DFT results

1. Cl as an interstitial at the interface of Y3Si5(0001) on Si(111), 1.3×10¹⁴ per cm²: DFT-r2SCAN (remark: another sort of site lies lower; a lone dopant may differ; an idealized interface; this method failed its lab check) Schottky barrier height for electrons, φ_Bn 0.14 eV, SBH for holes 0.64 eV
2. nickel monosilicide/gallium arsenide (110): r2SCAN with HSE06 band edges (remark: this method failed a lab check: a barrier's change between two contacts on one III–V crystal; this method failed a lab check: a barrier's change between two nitrides or other such compounds on Si or Ge) n-SBH 0.60 eV, p-SBH 0.63 eV
3. palladium/AlGaN2(000-1): r2SCAN with HSE06 band edges (remark: this method failed its lab check) n-SBH 1.80 eV, p-SBH 2.38 eV
4. diruthenium phosphide/gallium arsenide (001): r2SCAN with HSE06 band edges (remark: this method failed its lab check) n-SBH 0.60 eV, p-SBH 0.63 eV
5. beryllium oxide/germanium gate stack: r2SCAN with hybrid band edges (remark: a learned potential made the glass; this method failed its lab check) conduction band lineup (BeO measured from Ge) 4.062 eV, valence band lineup (Ge measured from BeO) 3.655 eV
6. Ti2AlC/gallium arsenide (001): r2SCAN with HSE06 band edges (remark: this method failed a lab check: a barrier's change between two contacts on one III–V crystal; this method failed a lab check: a barrier's change between two nitrides or other such compounds on Si or Ge) n-SBH 0.42 eV, p-SBH 0.80 eV
7. face-centered cubic thorium(111)/monoclinic yttrium disilicate (010): r2SCAN+rVV10 with HSE06 band edges (remark: this method failed a lab check: a barrier's change between two metals on one substrate) n-SBH 1.75 eV, p-SBH 4.87 eV
8. hafnium nitride/O-terminated diamond(110): r2SCAN with HSE06 band edges (remark: this method failed its lab check) n-SBH 4.49 eV, p-SBH 0.81 eV
9. La2Sr2O5/gallium nitride gate stack: r2SCAN with hybrid band edges (remark: a learned potential made the glass; this method failed a lab check: barrier for electrons) conduction band lineup (La2Sr2O5 measured from GaN) 1.431 eV
10. Sb-for-Si substitution at the TiSi2(311)/Si(111) interface, TiSi2 in the C54 phase, 1.3×10¹⁴/cm²: DFT-HSE06 (remark: an idealized interface; the same calculation in r2SCAN failed its lab check) Schottky barrier height for electrons, φ_Bn 0.28 eV, SBH for holes 0.87 eV
11. ZrNi2Si2/In2AsP(001): r2SCAN with HSE06 band edges (remark: this method failed its lab check) n-SBH 0.10 eV, p-SBH 0.65 eV
12. Dy0.6Hf0.4O1.46N0.16/gallium nitride gate stack: r2SCAN with hybrid band edges (remark: a learned potential made the glass; this method failed a lab check: barrier for electrons; 4f levels left out) conduction band lineup (Dy0.6Hf0.4O1.46N0.16 measured from GaN) 1.335 eV
13. trigonal silicon ditelluride (01-11)/cubic strontium zirconate (100): r2SCAN+rVV10 with HSE06 band edges (remark: this method failed a lab check: a barrier's change between two metals on one substrate) n-SBH 3.38 eV, p-SBH 1.47 eV
14. cadmium(0001)/titanium trisulfide monolayer: r2SCAN+rVV10 with HSE06 band edges (remark: this method failed a lab check: a barrier's change between two contacts, against spectra) n-SBH 0.172 eV, p-SBH 0.944 eV
15. titanium dioxide/germanium gate stack: r2SCAN with hybrid band edges (remark: a learned potential made the glass; this method failed its lab check) conduction band lineup (TiO2 measured from Ge) 0.962 eV, valence band lineup (Ge measured from TiO2) 3.081 eV
16. iridium monosilicide/silicon(001), with interfacial F: r2SCAN with HSE06 band edges (remark: this method failed its lab check) n-SBH 0.66 eV, p-SBH 0.46 eV